FePd6Te (space group P4/mmm) / r²SCAN / EFG tensor eigenvalue V_zz for Fe -0.11 ×10²¹ V/m² / Fe-site field-gradient asymmetry parameter 0.00 / EFG tensor eigenvalue V_zz for Te 6.83 ×10²¹ V/m² / Te-site field-gradient asymmetry parameter 0.00